{"compound": "reaction SbOF3(g) → SbF3(g) + O(g)", "method": "CCSD(T)//ωB97X-D3(BJ)", "remark": "not checked against measurements", "bond dissociation energy at 0 K [eV]": 2.12}
{"compound": "tetragonal (P42/nmc) Hf0.5Zr0.5O2:Zn with Zn at a cation-site fraction of 3.12% and compensating V_O at an O-site fraction of 1.56%", "system": "stress-free, one quasi-random Zr16Hf15ZnO63 cell", "method": "r²SCAN+rVV10", "remark": "this method missed its lab check", "energy relative to the polar Pca21 phase [meV per formula unit]": 33.9}
{"compound": "a-InGaZnO4 (cooling rate 270 K/ps)", "system": "In atom (bonded to 5 O; 3.52 Å from the defect) at an O vacancy holding two H (charge 0; as two H on metals; the missing O was bonded to 1 In, 1 Ga and 2 Zn; nearest metals Ga at 1.8 Å, Zn at 2.0 Å, In at 2.2 Å, Zn at 2.3 Å and In at 3.6 Å)", "method": "LAK on r²SCAN geometries", "remark": "such values missed their lab check, which had only other elements; a learned potential made the glass", "quadrupole coupling C_Q of ¹¹⁵In [MHz]": -118}
{"compound": "Pca2_1 HfO2 (011) slab in vacuum (7 cation layers)", "system": "polar axis c, bare", "method": "one-shot HSE06 on r²SCAN+rVV10 orbitals and geometries", "remark": "not checked against measurements", "energy of the crystal that it was cut from relative to the bulk monoclinic (P21/c) phase [meV per cation]": 71.9}